compound; symmetry; case; method; remark; CBM depth below vacuum [eV]
SrZnCl₄ (001) surface; I4₁/a, No. 88; 14.3 Å film; SG4; -; 3.08
Li2O; P42/mnm; (101) surface, 10.0 Å film; DFT-LDA; -; 1.34
PbSnS₂; P2₁/c, No. 14; ultrathin sheet, 1 layer; r²SCAN+rVV10; -; 2.76
SrAg₂Te₂ (11-20) surface; P-3m1, No. 164; 6.9 Å film; HSE; -; 2.83
K₃In₂Br₅ (110) surface; I4/mmm, No. 139; 9.8 Å film; HSEsol; -; 2.25
SrGeF6; Fm-3m; (110) surface, 8.9 Å film; r²SCAN+rVV10; -; 2.58
CaTiF6; Fm-3m; (001) surface, 16.5 Å film; SOGGA; -; 4.50
InGa₂P₂Sb (010) surface; Imm2, No. 44; 8.2 Å film; mTASK; -; 3.32
WMoSe₂Te₂; C2/m, No. 12; ultrathin sheet, 1 layer; TASK; doubtful; 3.86
Ca₂LaTaO₆ (010) surface; C2/m, No. 12; 11.7 Å film; HISS; -; 2.07
ilmenite-type ZnSnO3; R-3; (10-11) surface, 8.7 Å film; r²SCAN; -; 5.23
CuGe3As4; Pmn21; (110) surface, 10.4 Å film; GGA-PBEsol; -; 4.64
Ga₄BP₄Sb (11-20) surface; R3m, No. 160; 7.6 Å film; r²SCAN+D4; -; 4.34
BaPtTeO6; P312; (11-20) surface, 10.5 Å film; GGA-PBEsol; doubtful: the cells may differ in a second way, such as a distortion that only some of them made, so their differences needn't come from the stated change; 4.95
Mo5S7SeTe2; Cm; sheet, 2 layers; rev-vdW-DF2; doubtful; 4.26
ZnWN₂ (11-20) surface; P6₃/mmc, No. 194; 4.3 Å film; mBEEF; -; 3.99
Cs₂Al₂P₂S (010) surface; C2/m, No. 12; 7.9 Å film; WC; -; 2.19
Hf₅SSe₈Te; Cm, No. 8; ultrathin sheet, 2 layers; vdW-DF2; -; 5.21
ZrS2; R-3m; sheet, 4 layers; r²SCAN+D3(BJ); -; 5.46
CaAg₂S₂ (11-20) surface; P-3m1, No. 164; 6.2 Å film; r²SCAN+SOC; -; 3.51
BaSe₂S (100) surface; P-42₁m, No. 113; 14.1 Å film; mTASK; -; 3.13
Ge2PtS2Te2; C2/m; sheet, 2 layers; rVV10; -; 5.47
BaMnPtO₆ (11-20) surface; P312, No. 149; 10.2 Å film; HSE; -; 5.48
LiSnBr₃; -; neutral Sn vacancy defect (Vac_Sn) in a sheet, 20-atom cell; GGA-PBEsol; doubtful; 5.31